## Mo<sub>2</sub>WTiSi<sub>8</sub> in P4/mmm
r2SCAN results
density of states within about 0.4 eV of the Fermi level: 0.208 states/eV per atom

## dicalcium cuprate in Immm, point defect La<sub>Ca</sub>, on 1 of 10 sublattice sites
BEEF-vdW results
density of states within about 0.4 eV of the Fermi level: 0.180 states/eV per atom

## Al<sub>3</sub>TaTi<sub>2</sub> in Cmmm
r2SCAN results
density of states within about 0.4 eV of the Fermi level: 0.610 states/eV per atom

## PtPdCo<sub>4</sub>Ni<sub>2</sub> in Pm
TM results
density of states within about 0.4 eV of the Fermi level: 0.957 states/eV per atom
spin polarisation near the Fermi level: -62.72 %
largest spin moment on one atom: 1.830 μB

## ZnCo<sub>3</sub> in P-6m2, point defect Ni<sub>Co</sub> (next to 12 Co), x_Ni = 16.7%
PBEsol results
density of states within about 0.4 eV of the Fermi level: 1.008 states/eV per atom
spin polarisation near the Fermi level: -46.91 %
net spin moment of the cell: 7.734 μB
largest spin moment on one atom: 1.558 μB

## ZnAg<sub>2</sub>Mg in Fm-3m, point defect Ca<sub>Mg</sub>, on 1 of 8 sublattice sites
r2SCAN results
density of states within about 0.4 eV of the Fermi level: 0.268 states/eV per atom

## Au<sub>2</sub>Pd<sub>6</sub>Zr in C2/m, neutral point defect V<sub>Pd</sub> (next to 4 Au, 5 Pd and 3 Zr), 36-atom simulation cell
PBEsol results
density of states within about 0.4 eV of the Fermi level: 0.579 states/eV per atom

## NbZr<sub>4</sub>C<sub>5</sub> in I4/mmm
HSE06 results
density of states within about 0.4 eV of the Fermi level: 0.166 states/eV per atom

## Y<sub>8</sub>P<sub>3</sub>Se<sub>4</sub>S in R-3m, neutral point defect P<sub>i</sub>, 32-atom simulation cell
HSE06 results
density of states within about 0.4 eV of the Fermi level: 0.227 states/eV per atom

## InPd<sub>2</sub>Yb<sub>2</sub> in P4/mbm, point defect Pb<sub>In</sub>, on 1 of 6 sublattice sites
r2SCAN results
remark: doubtful: the average over energy may be far from the value at the Fermi level itself, and can even change the other way
density of states within about 0.4 eV of the Fermi level: 4.693 states/eV per atom

## TaHfZr<sub>2</sub>C<sub>2</sub>N<sub>2</sub> in C2/m
optPBE-vdW results
density of states within about 0.4 eV of the Fermi level: 0.298 states/eV per atom

## BiLa<sub>7</sub>Sb<sub>2</sub>N<sub>2</sub> in I4/mmm
PBEsol results
density of states within about 0.4 eV of the Fermi level: 0.793 states/eV per atom
shear modulus (Hill average): 31.85 GPa
Young's modulus (Hill average): 82.73 GPa
elastic constant C11: 128.3 GPa
elastic constant C12: 29.88 GPa
elastic constant C13: 43.61 GPa

## Al<sub>2</sub>MoNb<sub>3</sub>C<sub>2</sub> in P3m1, point defect Cr<sub>Nb</sub> (site 1 of 3), on 1 of 12 sublattice sites
WC results
density of states within about 0.4 eV of the Fermi level: 0.447 states/eV per atom

## Sr3Zn11 in C2/m
r2SCAN results
density of states within about 0.4 eV of the Fermi level: 0.386 states/eV per atom

## CoMn<sub>2</sub>B<sub>2</sub> in Cmmm, point defect Al<sub>Co</sub>, on 1 of 6 sublattice sites
PBEsol results
density of states within about 0.4 eV of the Fermi level: 0.822 states/eV per atom
spin polarisation near the Fermi level: -0.66 %
net spin moment of the cell: 25.46 μB
largest spin moment on one atom: 1.695 μB

## Sn<sub>4</sub>Ni<sub>2</sub>Pd in R-3m, neutral point defect Sn<sub>i</sub>, 28-atom simulation cell
PBEsol results
density of states within about 0.4 eV of the Fermi level: 0.359 states/eV per atom

## IrMoTiZr in F-43m
HSE06 results
density of states within about 0.4 eV of the Fermi level: 0.593 states/eV per atom

## hexagonal SnPt, point defect Bi<sub>Sn</sub>, on 1 of 16 sublattice sites
SCAN+rVV10 results
density of states within about 0.4 eV of the Fermi level: 0.367 states/eV per atom

## Li2RhGa in F-43m
HSE06 results
density of states within about 0.4 eV of the Fermi level: 0.254 states/eV per atom

## In<sub>5</sub>ZnCa in P4/mmm, point defect Hf<sub>Ca</sub>, on 1 of 4 sublattice sites
HSE06 results
density of states within about 0.4 eV of the Fermi level: 0.342 states/eV per atom

## La2MnAu3Ge4 in P-4m2, neutral Ge-on-Au antisite (4-fold site), 30-atom cell
HSE06 results
density of states within about 0.4 eV of the Fermi level: 0.309 states/eV per atom
spin polarisation near the Fermi level: -13.25 %
net spin moment of the cell: 13.58 μB
largest spin moment on one atom: 4.327 μB

## Zn<sub>4</sub>ScLa in F-43m
PBEsol results
density of states within about 0.4 eV of the Fermi level: 0.706 states/eV per atom

## permingeatite (Cu<sub>3</sub>SbSe<sub>4</sub>), point defect Ag<sub>Cu</sub> (site 1 of 2), on 1 of 12 sublattice sites
MS-PBEl results
density of states within about 0.4 eV of the Fermi level: 0.330 states/eV per atom

## Ti<sub>2</sub>Zr<sub>2</sub>Hf<sub>3</sub>N<sub>7</sub> in C2/m
PBEsol results
density of states within about 0.4 eV of the Fermi level: 0.381 states/eV per atom